DFT results

DD-RSH-CAM run on GaAs (gallium arsenide), strontium at the gallium position (remark: a lower state may be missing; this method missed its lab check on levels) finished: PL band width W(300 K) for electron capture by the 0 state = 0.35 eV
HSE06 run on cubic diamond (carbon), chromium interstitial (remark: a lower state may be missing; this method missed its lab check on levels) finished: full width at half maximum of the emission band at 300 K for hole capture at charge -1 = 0.31 eV
DD-RSH-CAM run on 4H-silicon carbide (P6_3mc, #186), ruthenium at the silicon position, at the 2b Wyckoff position with 4 C nearest neighbours, average distance 1.89 Å finished: PL band width W(300 K) for electron capture by the +1 state = 0.37 eV
DD-RSH-CAM run on cubic aluminum phosphide, silicon interstitial (remark: a lower state may be missing; a charge may not be stable; this method missed its lab check on levels) finished: full width at half maximum of the emission band at 300 K for hole capture at charge +1 = 0.46 eV